Computed values

optB88-vdW//rev-vdW-DF2 run on SiCl3F adsorbed on Ni-terminated δ-Ni2Si(100) (axes b < a < c) (remark: the same calculation in rev-vdW-DF2 missed its lab check on binding energies) finished: adsorption Gibbs free energy ΔG_ads(T, p) at T = 200 °C and p = 10 Pa, harmonic approximation = 0.35 eV, adsorption Gibbs free energy ΔG_ads(T, p) at T = 300 °C and p = 10 Pa, harmonic approximation = 0.60 eV, adsorption Gibbs free energy ΔG_ads(T, p) at T = 400 °C and p = 10 Pa, harmonic approximation = 0.85 eV
LAK + Boltzmann transport with a constant relaxation time run on Li2CuSn2 (I41/amd), relaxed using the r2SCAN functional (remark: the same calculation in r2SCAN missed its lab check on Hall coefficients for a constant mean free path) finished: ordinary low-field Hall coefficient R_H for B ∥ a at 295 K (negative for electrons) = 3.70 ×10⁻¹⁰ m³/C, weak-field ordinary Hall constant at 295 K for a c-axis field (positive if hole-like) = 1.94 ×10⁻¹⁰ m³/C, ordinary ⟨R_H⟩ (295 K, B → 0, orientation average) = 3.11 ×10⁻¹⁰ m³/C
rev-vdW-DF2 run on OH/H-terminated Ge(100)-(2×1) (one of each per dimer, all OH on the same side of the dimer row), band of the Ge-O stretch of OH bonded to Ge and Hf (one mode per cell) at the reacting site after the step O-H* + HfCl4 → O-HfCl3* + HCl, lateral cell size 1.3 nm² (remark: the product may have lower forms) finished: ν̃_harm = 477 1/cm
RPBE ΔSCF on r2SCAN+rVV10 geometries run on gaseous (cyclopentadienyl)tris(dimethylamido)zirconium (ZrCp(NMe2)3), Zr atom (bonded to 3 N and 5 C), molecule in isolation (remark: its lab check passed, but lacked some of these elements; its calibration, in a metal, may not carry over; less sure for a transition metal in a compound) finished: Zr 3d5/2 BE (vs. E_vac, one-point calibration to experiment) = 185.26 eV